Q: What does ωB97X-D3(BJ) give for gaseous CrF⁺ (quintet, cation of: chromium monofluoride)?
A: The chromium–fluorine distance is 1.715 Å.